DFT results

Calculations on BeAu2SiSe4 (I-42m) with HSE06 yield a crystallographic density D<sub>x</sub> of 6.995 g/cm^3, a mean nearest-neighbour distance of 2.367 angstrom, an a of 5.352 angstrom, a lattice constant c of 12.38 angstrom and a mean bond length at the Au site for 4-fold coordination of 2.608 angstrom.
Calculations on AuCu<sub>4</sub>In<sub>3</sub> (Pmm2) with r2SCAN yield a crystallographic density D<sub>x</sub> of 9.122 g/cm^3, a mean nearest-neighbour distance of 2.542 angstrom, an a of 4.168 angstrom, a cell parameter along the b axis of 4.859 angstrom, a lattice constant c of 7.153 angstrom and a mean bond length at the In site for 6-fold coordination of 2.694 angstrom.
With HSE06, we obtain for Ga<sub>4</sub>AsP<sub>2</sub>Sb (I-4) a crystallographic density D<sub>x</sub> of 4.867 g/cm^3, a mean nearest-neighbour distance of 2.419 angstrom, an a of 5.690 angstrom, a lattice constant c of 11.33 angstrom, a mean bond length at the P site for 4-fold coordination of 2.385 angstrom and a mean bond length at the As site for 4-fold coordination of 2.481 angstrom.
Calculations on YLu2Cd3 (P-3m1) with r2SCAN yield a crystallographic density D<sub>x</sub> of 8.630 g/cm^3, a mean nearest-neighbour distance of 3.153 angstrom, an a of 5.202 angstrom, a lattice constant c of 6.372 angstrom, a mean bond length at the Y site for 8-fold coordination of 3.185 angstrom and a mean bond length at the Lu site for 8-fold coordination of 3.187 angstrom.
With r2SCAN, we obtain for HgBe<sub>3</sub>S<sub>3</sub>Te (R3m) a crystallographic density D<sub>x</sub> of 4.880 g/cm^3, a mean nearest-neighbour distance of 2.214 angstrom, an a of 3.381 angstrom, a lattice constant c of 46.55 angstrom and a mean Be-site bond distance (CN = 4) of 2.121 angstrom.
With PBEsol, we obtain for In<sub>2</sub>PbBi<sub>2</sub> (C2/m) a crystallographic density D<sub>x</sub> of 9.809 g/cm^3, a mean nearest-neighbour distance of 3.200 angstrom, an a of 9.518 angstrom, a cell parameter along the b axis of 5.585 angstrom, a lattice constant c of 11.52 angstrom and a conventional unit-cell parameter β of 109.0 degrees.
Calculations on Mg<sub>2</sub>Cu<sub>3</sub>P (R-3m) with r2SCAN yield a crystallographic density D<sub>x</sub> of 5.376 g/cm^3, a mean nearest-neighbour distance of 2.557 angstrom, an a of 4.971 angstrom, a lattice constant c of 11.70 angstrom and a mean P-site bond distance (CN = 6) of 2.421 angstrom.
With PBEsol, we obtain for SiGe (I212121) a crystallographic density D<sub>x</sub> of 3.929 g/cm^3, a mean nearest-neighbour distance of 2.379 angstrom, an a of 5.543 angstrom, a cell parameter along the b axis of 5.543 angstrom, a lattice constant c of 11.08 angstrom and a mean Ge-site bond distance (CN = 2) of 2.399 angstrom.